First-principles data

[HSE06+SOC] interface of Ga0.875Al0.125N with AlN grown on GaN(0001) (remark: this method failed a lab check: barrier for holes): hole barrier from the first layer into the second = 0.400 eV
[r2SCAN+rVV10] MnGa (001)/BiOF (001) interface, fit 2 (remark: this method failed a lab check: work of separation): work of separation = 1.05 J/m²
[r2SCAN+rVV10] hexagonal Co (10-11)/MgWO4 (010) interface: shortest distance across = 1.99 Å, interface dipole = 1.03 eV
[r2SCAN+rVV10] Ba2Nb5O9 (001)/BeTe (100) interface, fit 2: shortest distance across = 1.51 Å, interface dipole = -1.95 eV
[r2SCAN+rVV10] BaNiF6 (10-10)/Ca4P2O (001) interface: work of separation = 2.36 J/m², shortest distance across = 1.77 Å, interface dipole = 3.20 eV
[r2SCAN+rVV10 with HSE06 band edges] NaScO2 (0001) grown on Al4SiC4 (10-10): valence offset (film less substrate) = -1.25 eV, conduction offset (film less substrate) = 2.60 eV
[r2SCAN+rVV10 with HSE06 band edges] GaP (111)B grown on Ho2O2Se (0001), fit 2 (remark: 4f levels left out): valence offset (film less substrate) = 0.0498 eV, conduction offset (film less substrate) = -0.700 eV
[r2SCAN+rVV10] F-43m CdTe(100) on Fm-3m PbTe(100): work of separation = 0.561 J/m², shortest distance across = 3.14 Å, interface dipole = 0.477 eV
[r²SCAN] Fe5Co4Al (P4/mmm): largest atomic moment = 3.08 μB, magnetisation = 2.12 T, size of the spin polarisation at Fermi level = 27 %, lead of parallel spins over the best other order = 40 meV per magnetic atom
[r2SCAN+rVV10 with HSE06 band edges] P63/mmc Ru(10-10) on C2/c CaAl4O7(100) (remark: this method failed a lab check: a barrier's change between two metals on one substrate): electron barrier = 2.05 eV, hole barrier = 3.83 eV
[r2SCAN+rVV10] WN (10-10)/BaS (100) interface (remark: this method failed a lab check: work of separation): work of separation = 0.806 J/m²
[r2SCAN+rVV10 with HSE06 band edges] R-3m B6P(10-11) on Imma Zn2SnO4(010) [spinel (110)]: valence offset (film less substrate) = 1.78 eV, conduction offset (film less substrate) = 2.16 eV
[r2SCAN+rVV10 with HSE06 band edges] Pm-3m LaSn3(110) on Fm-3m LiF(100) (remark: this method failed a lab check: a barrier's change between two metals on one substrate): electron barrier = 4.61 eV, hole barrier = 7.24 eV
[r²SCAN] C2 Ta3 Ti1 (P21/c, #14): density = 12.50 g/cm³, cohesive energy = 7.99 eV/atom, states at Fermi level = 0.55 per eV per atom
[HSE06+SOC] interface of InAs with In0.0625Al0.9375As0.625Sb0.375 grown on InAs(001): electron barrier from the first layer into the second = 1.04 eV, hole barrier from the first layer into the second = -0.0379 eV, theoretical first layer's gap = 0.300 eV, theoretical second layer's gap = 1.30 eV
[r2SCAN+rVV10 with HSE06 band edges] Nb (100) contact to ML MoS2 (remark: the sheet didn't stay whole; this method failed a lab check: a barrier's change between two contacts, against spectra): electron barrier = 0.826 eV, hole barrier = 1.25 eV
[r2SCAN+rVV10 with HSE06 band edges] interface between Hf (0001) and Sc2O3 (110): electron barrier = 0.992 eV
[r2SCAN+rVV10 with HSE06 band edges] Ag (100)/PbBrF (001) Schottky contact (remark: this method failed a lab check: a barrier's change between two metals on one substrate): electron barrier = -0.0601 eV, hole barrier = 3.32 eV
[r2SCAN+rVV10] CdTe (100)/Si2CN4 (100) interface: work of separation = 0.451 J/m², shortest distance across = 2.19 Å, interface dipole = -0.924 eV
[r2SCAN+rVV10] Ir(111) on HfO2(210) (polar orthorhombic hafnia structure): spacing = 2.01 Å
[r2SCAN+rVV10 with HSE06 band edges] P4/nmm HfSiS(001) on R-3c Al2O3(0001), fit 2 (remark: this method failed a lab check: a barrier's change between two metals on one substrate): electron barrier = 5.65 eV, hole barrier = 2.54 eV
[r2SCAN with HSE06 band edges] Ba on GaP(001) (remark: this method failed a lab check: a barrier's change between two contacts on one III–V crystal; this method failed a lab check: a barrier's change between two nitrides or other such compounds on Si or Ge): electron barrier = 1.23 eV, hole barrier = 1.01 eV
[r²SCAN] CaSi in contact with Cd2SeTe (001): interface energy = -0.944 J/m²
[r2SCAN+rVV10 with HSE06 band edges] BaZrO3 (100) grown on PbZrO3 (001): valence offset (film less substrate) = -0.600 eV, conduction offset (film less substrate) = 0.545 eV
[a learned potential, on a structure that it relaxed and DFT didn't] δ-WC, partner: Ni(001), face: (0 0 1): work of adhesion to Ni(001) by a learned potential, on a structure that it relaxed and DFT didn't = 6.64 J/m², wetting ratio with Ni(001) by a learned potential, on a structure that it relaxed and DFT didn't = 1.24
[r2SCAN+rVV10 with HSE06 band edges] MgO (100) grown on MgBe2N2 (10-11): valence offset (film less substrate) = -2.36 eV, conduction offset (film less substrate) = -1.09 eV
[r2SCAN+rVV10] BeS (110)/ZnAl2S4 (100) interface, fit 3: shortest distance across = 2.06 Å
[HSE06+SOC] In0.5Ga0.5As/AlAs on AlAs(001): electron barrier from the first layer into the second = 0.483 eV, hole barrier from the first layer into the second = 0.743 eV, theoretical first layer's gap = 0.767 eV, theoretical second layer's gap = 1.99 eV
[r²SCAN] B2 Re3 Ta1 (Fmm2, #42): density = 17.62 g/cm³, cohesive energy = 7.52 eV/atom, states at Fermi level = 0.589 per eV per atom
[r²SCAN] C1 Ta1 V1 (P3m1, #156): magnetic moment = 0.0 μB/atom
[r2SCAN+rVV10 with HSE06 band edges] AlF3 (01-12) grown on ZnO (10-10): valence offset (film less substrate) = -4.75 eV, conduction offset (film less substrate) = 3.47 eV
[r2SCAN+rVV10] P-3m1 SnS2(0001) on C2/m As2Te3(001): work of separation = 0.232 J/m², shortest distance across = 3.20 Å, interface dipole = 0.473 eV